Simulation summary

crystal & case & theory & remark & result \\
\hline
Si(100)-(2×1), with one F on each dimer atom & etch step (*Si)2(*SiF)SiF → the surface without it + SiF2(g) (SiF2 leaving, with its neighbour's F; biaxially strained by +2%), 1.23 nm² cell & r2SCAN+rVV10 & for the first to leave a perfect terrace & ΔZPE (separated products minus reactants) -0.13 eV \\
SrTiO3 in the amorphous state & reaction Ti-O + HCl → Ti-Cl + H-O of one molecule with one Ti-O bond, one representative bond, r = 1.83 Å, attacked atom Ti (neighbors O ×5), leaving atom O (neighbors Ti ×2, Sr ×2, angles to the bond 90°/94°/129°) & r2SCAN+rVV10 & a learned potential made the glass; other bonds change too; the molecule falls apart with no barrier; the attacked bond doesn't fully break & ZPE correction to ΔE_rxn (relative to the separated gas molecule and glass) 0.13 eV \\